Computed values

compound; space group; system; theory; theoretical E_gap (HOMO-LUMO) [eV]
Ga3AlP3Sb; R3m; neutral antimony vacancy (V_Sb), 32-atom simulation cell; LDA; 0.000
wolframite-type NiMoO4; P2/c; Co substituting for Mo, 1 in 4; GGA-PBEsol; 0.000